Simulation summary

compound  space group  system  functional  formation energy [eV/atom]
Ni3SeS  #146  1:1 superlattice  PET-OMat-S (machine-learned potential)  -0.31